Within r²SCAN+SOC, the (001) surface of LaIr4Ge6 in I-42m (8.9 Å film) is found to have a work function φ of 4.75 eV.
Within HSE06+D3, ScBr2I in #12 is found to have a lattice constant a of 6.767 angstrom, a lattice parameter b of 12.26 angstrom, a cell parameter along the c axis of 6.966 angstrom, a crystal density of 3.958 g/cm^3, an avg. NN distance r_NN of 2.708 angstrom and a β (conventional cell) of 105.6 deg.
Within r²SCAN+D4, the (11-20) surface of Ag4CuIn in P3m1 (8.8 Å film) is found to have a work function φ of 4.11 eV.
FeCo7Ni2 in P3m1 was studied in MACE-MPA-0 (machine-learned potential), where its elastic stiffness coefficient c44 equals 63.59 GPa and its Poisson's ratio from the Hill-averaged bulk and shear moduli equals 0.314.
Within HSE06, the (100) facet of Ag2Al2SSe3 in #5 (10.8 Å film) is found to have an E_surf of 0.69 J/m².
Within vdW-DF2, the (100) facet of BaIrPdIn2 in #129 (4.7 Å film) (remark: doubtful) is found to have a density of states within about 0.2 eV of the Fermi energy of 0.527 states/eV per atom.
Within r2SCAN, Cd substituting for Al in Ba2AlSbO6 in Fm-3m (1 in 4) is found to have a lattice constant a of 8.097 angstrom, an average distance from the dopant site to its 6 nearest neighbors of 2.159 angstrom and a relative change in volume per atom of 4.972 %.
O substituting for F (next to 1 Co) in BiCo2F9 in P321 (1 in 27) was studied in r2SCAN (remark: not the ground state), where its cell spin magnetic moment equals 23 μB and its maximum spin magnetic moment on a single atom equals 3.186 μB.
Within WC, the (001) facet of BiAlO3 in #54 (14.7 Å film) is found to have an IP of 5.43 eV.
The (10-11) facet of CaTiO3 (calcium titanate) in #148 (8.7 Å film) was studied in rigid-ion Morse (force field), where its E_surf equals 1.40 J/m².
Within HISS, a sheet of Ge8S3Se3Te2 in Cm (1 layer) (remark: doubtful) is found to have an E_vac − E_CBM of 3.33 eV.
The (11-20) facet of Au3In3BiSb2 in #156 (4.6 Å film) was studied in PBEsol, where its avg. NN distance r_NN equals 2.793 angstrom, its distance between the top and bottom atomic planes of the slab equals 2.887 angstrom and its shortest interatomic contact equals 2.746 angstrom.
Within GW (G₀W₀@PBE), Mg2ZnO3 in #65 is found to have a calculated electronic band gap of 4.27 eV.
Within optPBE-vdW, the (11-20) facet of RuCuZn2 in #166 (13.4 Å film) is found to have a work function φ of 4.35 eV.
Within HSE06, CdGa4Sb4S in #160 is found to have a cell volume per atom of 28.3 Å3/atom.
LaU3As4 in Pm-3m was studied in r2SCAN, where its calculated electronic band gap equals 0.00 eV.